MgCdSi2As4 (I-4, tetragonal), +2.4% uniaxial strain along [110] by r2SCAN meta-GGA => lowest Γ-point phonon frequency excluding acoustic modes (imaginary reported as negative) 65.35 cm-1, average high-frequency dielectric constant 10.03, orientationally averaged refractive index in the long-wavelength limit 3.166
NaLi2As (R3m, rhombohedral) by B3PW91 => calculated VBM–CBM gap 1.36 eV
BaSeBr (Immm, orthorhombic), -1.5% uniaxial strain along [010] by GGA-PBEsol (remark: without LO-TO splitting) => highest optical phonon frequency at Γ 269 cm-1
CsCuS (Cmcm), +1.2% uniaxial strain along [010] by Hartree-Fock => calculated E_g^dir 9.208 eV
KRbAuBr3Cl (Pm, monoclinic) by HSE06 hybrid DFT => heat of formation -1.22 eV atom⁻¹
MgBe2Zn2Se5 (R3m, rhombohedral) by r2SCAN meta-GGA => lowest Γ-point phonon frequency excluding acoustic modes (imaginary reported as negative) 36.59 cm-1, directionally averaged lattice thermal conductivity κ_L at 300 K 12.42 W/m-K, basal-plane (⊥ c) lattice thermal conductivity at T = 300 K 15.07 W/m-K, mean κ_lat of the monoisotopic crystal at T = 300 K 13.21 W/m-K
BaYZn4 (C2/m, monoclinic) by r2SCAN meta-GGA => a 9.460 Å, density 5.681 g cm⁻³, average nearest-neighbor distance 2.760 Å, average distance between Zn and its 3 nearest neighbours 2.606 Å
Sc2CdO4 (R3m, rhombohedral) by r2SCAN meta-GGA => density 4.754 g cm⁻³, average nearest-neighbor distance 2.087 Å, a 3.426 Å, cell parameter along the c axis 27.46 Å, average nearest-neighbor distance at the 4-coordinate Cd site 2.178 Å